First-principles data

[r²SCAN+rVV10] InP(110) surface without adsorbates, reaction WF6 → WF5* + F* (dissociative adsorption), 1.47 nm² slab cell: length of the new W-P bond in the product = 2.39 Å, length of the new F-In bond in the product = 1.97 Å